{"formula": "HfPtCu", "sg": "P-62m", "xc": "r2SCAN meta-GGA", "magnetic moment [μB/atom]": 0.00}